Computed values

crystal; space group; system; functional; remark; result
tetragonal YZrTi2P2 (yttrium zirconium titanium phosphide); I4mm, No. 107; in the unit cell of ScZrTi2P2; GGA-PBEsol; -; lowest q = 0 optical phonon frequency ν_opt (minus sign if imaginary) 158.0 cm-1
CrB-type YSi; -; -3% [010] uniaxial strain; r²SCAN; -; lowest q = 0 optical phonon frequency ν_opt (minus sign if imaginary) 156.8 cm-1
orthorhombic ordered Hf0.75Ti0.25Ir; Imm2, No. 44; (100)-plane biaxial strain: -0.5%; MACE-MPA-0 (machine-learned potential); -; lowest q = 0 optical phonon frequency ν_opt (minus sign if imaginary) 15.15 cm-1
Cd2SiO4; C2/m; -; r²SCAN; -; lowest q = 0 optical phonon frequency ν_opt (minus sign if imaginary) 77.59 cm-1
rhombohedral In5NAs3Sb; R3m, No. 160; P = 0.5 GPa; GGA-PBEsol; -; lowest q = 0 optical phonon frequency ν_opt (minus sign if imaginary) 25.66 cm-1
Ni4NbWAl6; C2/m; -; r²SCAN; -; lowest q = 0 optical phonon frequency ν_opt (minus sign if imaginary) 61.72 cm-1
orthorhombic MgCd4S2Se3; Imm2, No. 44; (001)-plane biaxial strain: +1.5%; r²SCAN; -; "lowest q = 0 optical phonon frequency ν_opt (minus sign if imaginary) 37.69 cm-1; average high-frequency dielectric constant 5.635; long-wavelength refractive index n∞ averaged over polarisation directions 2.374"
cubic HfCo3B (hafnium cobalt boride); Pm-3m, No. 221; -; AM05; -; lowest q = 0 optical phonon frequency ν_opt (minus sign if imaginary) 127.7 cm-1
Zn2PBr; P-4m2; -; GGA-PBEsol; -; "lowest q = 0 optical phonon frequency ν_opt (minus sign if imaginary) 77.41 cm-1; average high-frequency dielectric constant 6.861; average lattice thermal conductivity at 300 K 2.515 W m⁻¹ K⁻¹; basal-plane (⊥ c) lattice thermal conductivity at T = 300 K 2.984 W m⁻¹ K⁻¹; lattice contribution to the c-axis thermal conductivity at 300 K 1.578 W m⁻¹ K⁻¹; mean phonon thermal conductivity κph at 300 K, excluding phonon-isotope scattering 2.550 W m⁻¹ K⁻¹"
rhombohedral NbMoCN; R3m, No. 160; -; PET-OMat-S (machine-learned potential); -; lowest q = 0 optical phonon frequency ν_opt (minus sign if imaginary) 161.1 cm-1
HfTa2Mo; P4/mmm; -; N12; -; lowest q = 0 optical phonon frequency ν_opt (minus sign if imaginary) 88.18 cm-1
cubic In3PtSn8 intermetallic; Pm-3m, No. 221; -; HSE; -; lowest q = 0 optical phonon frequency ν_opt (minus sign if imaginary) 45.10 cm-1
Hf3Si2; P4/mbm; -0.5% biaxial strain in the (001) plane; GGA-PBEsol; -; lowest q = 0 optical phonon frequency ν_opt (minus sign if imaginary) 97.43 cm-1
YTi2Mn3; P4/mmm; -; GGA-PBEsol; -; lowest q = 0 optical phonon frequency ν_opt (minus sign if imaginary) 82.90 cm-1
tetragonal Cr2CoAl3 intermetallic; P4/mmm, No. 123; -; MACE-MPA-0 (machine-learned potential); not the ground state; lowest q = 0 optical phonon frequency ν_opt (minus sign if imaginary) 143.9 cm-1
In4As3Sb; R3m; -1.5% biaxial strain in the (0001) plane, other dimensions held; GFN1-xTB (tight binding); -; lowest q = 0 optical phonon frequency ν_opt (minus sign if imaginary) -28.11 cm-1
rhombohedral Cd7S3SeTe3; R3m, No. 160; -; PET-OMat-S (machine-learned potential); -; lowest q = 0 optical phonon frequency ν_opt (minus sign if imaginary) 17.08 cm-1
AsS2; C2/m; -; HSE06+D3(BJ); -; lowest q = 0 optical phonon frequency ν_opt (minus sign if imaginary) -140.8 cm-1
monoclinic HgI3 (mercury iodide); C2, No. 5; -; GGA-PBEsol; -; "lowest q = 0 optical phonon frequency ν_opt (minus sign if imaginary) 21.38 cm-1; average high-frequency dielectric constant 6.164; long-wavelength refractive index n∞ averaged over polarisation directions 2.483"
monoclinic CsLiSnBr4Cl2; C2, No. 5; -; PET-MAD-S 1.6 (machine-learned potential); -; lowest q = 0 optical phonon frequency ν_opt (minus sign if imaginary) 28.95 cm-1
pyrite-type RuO2; -; -; MACE-MPA-0 (machine-learned potential); -; lowest q = 0 optical phonon frequency ν_opt (minus sign if imaginary) 166.2 cm-1
PbGe3Si; Imm2; +3% uniaxial strain along [010], other dimensions held; PET-MAD-S 1.6 (machine-learned potential); -; lowest q = 0 optical phonon frequency ν_opt (minus sign if imaginary) 34.51 cm-1
Gd3ScO; Pm-3m; at 3 GPa; HSE; not the ground state; lowest q = 0 optical phonon frequency ν_opt (minus sign if imaginary) 95.84 cm-1
Mg2Sn2P3As; C2; -; HISS; -; lowest q = 0 optical phonon frequency ν_opt (minus sign if imaginary) 89.85 cm-1